First-principles data

At the PBEsol level, SrCa2Te3 [P-3m1] shows a C13 of 27.36 GPa, a C33 of 62.32 GPa, a C44 of 31.98 GPa, a Poisson's ratio (Hill) of 0.243, an isotropic aggregate V_P of 3.908 km/s and a polycrystalline shear wave velocity of 2.278 km/s.
At the PBEsol level, SnSi₅C₆ [No. 156] shows a C13 of 60.29 GPa, a C33 of 502.4 GPa, a C44 of 127.9 GPa, a Poisson's ratio (Hill) of 0.192, a H_V (empirical estimate) of 23.61 GPa and an isotropic aggregate V_P of 10.02 km/s.
According to PBEsol, Ca₂MgH₆ [No. 164] has a C13 of 32.76 GPa, a C33 of 111.0 GPa, a C44 of 49.42 GPa, a Poisson's ratio (Hill) of 0.179, an isotropic aggregate V_P of 7.500 km/s and a polycrystalline shear wave velocity of 4.688 km/s.
At the PBEsol level, Sc₂YAlN₄ [No. 156] shows a C13 of 113.0 GPa, a C33 of 150.9 GPa, a C44 of 99.22 GPa, a Poisson's ratio (Hill) of 0.337, an isotropic aggregate V_P of 7.301 km/s and a polycrystalline shear wave velocity of 3.620 km/s.
According to PBEsol, MgCd₅ZnTe₇ [No. 160] has a C13 of 28.06 GPa, a C33 of 69.49 GPa, a C44 of 12.47 GPa, a Poisson's ratio (Hill) of 0.343, an isotropic aggregate V_P of 3.310 km/s and a polycrystalline shear wave velocity of 1.617 km/s.
At the PBEsol level, CaBePH [No. 156] shows a C13 of 30.29 GPa, a C33 of 105.5 GPa, a C44 of 62.82 GPa, a Poisson's ratio (Hill) of 0.173, an isotropic aggregate V_P of 7.827 km/s and a polycrystalline shear wave velocity of 4.922 km/s.
According to PBEsol, SrMg₅P₄ [No. 164] has a C13 of 31.58 GPa, a C33 of 102.7 GPa, a C44 of 38.22 GPa, a Poisson's ratio (Hill) of 0.262, an isotropic aggregate V_P of 6.361 km/s and a polycrystalline shear wave velocity of 3.611 km/s.
According to PBEsol, Zn₅Al₂S₈ [No. 119] has a C13 of 52.04 GPa, a C33 of 89.12 GPa, a C44 of 46.21 GPa, a Poisson's ratio (Hill) of 0.285, an isotropic aggregate V_P of 5.455 km/s and a polycrystalline shear wave velocity of 2.993 km/s.
According to PBEsol, KAu₃S₂ [No. 164] has a C13 of 10.95 GPa, a C33 of 17.30 GPa, a C44 of 7.07 GPa, a Poisson's ratio (Hill) of 0.336, an isotropic aggregate V_P of 1.804 km/s and a polycrystalline shear wave velocity of 0.897 km/s.
According to PBEsol, Sc₃Ga₂Al₂N₇ [No. 166] has a C13 of 91.02 GPa, a C33 of 509.8 GPa, a C44 of 146.1 GPa, a Poisson's ratio (Hill) of 0.217, an isotropic aggregate V_P of 9.242 km/s and a polycrystalline shear wave velocity of 5.558 km/s.
At the PBEsol level, MgZn₅Se₄Te₂ [No. 156] shows a C13 of 33.30 GPa, a C33 of 104.7 GPa, a C44 of 17.16 GPa, a Poisson's ratio (Hill) of 0.322, an isotropic aggregate V_P of 4.069 km/s and a polycrystalline shear wave velocity of 2.084 km/s.
At the PBEsol level, RbK₃O₂ [No. 115] shows a C13 of 11.85 GPa, a C33 of 66.07 GPa, a C44 of 6.22 GPa, a Poisson's ratio (Hill) of 0.323, an isotropic aggregate V_P of 3.970 km/s and a polycrystalline shear wave velocity of 2.030 km/s.